alpha-quartz SiO2 in P3221, interstitial H atom neighboring B incorporated on the Si sublattice, charge +1, spin 1/2, about C1 symmetry, nucleus: O with 2 Si at 1.60 to 1.64 Å, 2.63 Å from the atom with the most spin by PBEsol on HSE06 geometries (remark: HSE06, which gave the structure, may spread the hole too far) -> isotropic ¹⁷O hyperfine coupling a -6.60 MHz, axial ¹⁷O hyperfine coupling b (A∥ = a + 2b) -9.49 MHz, quadrupole coupling eQVzz/h of ¹⁷O -4.95 MHz, net spin on the atom (in its Voronoi cell) 0.058 electrons